Al₂ErO₆Y (Pmc2₁) was studied in r2SCAN with HSE06's edges (remark: 4f levels left out), where its n-type Schottky barrier height with Al(001) (r2SCAN with HSE06 band edges) equals 3.32 eV and its Schottky barrier height for holes φBp against aluminum (001), calculated with r2SCAN and HSE06 band-edge positions equals 4.20 eV.

Ca₂NbO₆Y (P2₁/c) was studied in r2SCAN with HSE06's edges, where its n-type Schottky barrier height with Al(001) (r2SCAN with HSE06 band edges) equals 1.27 eV and its Schottky barrier height for holes φBp against aluminum (001), calculated with r2SCAN and HSE06 band-edge positions equals 3.77 eV.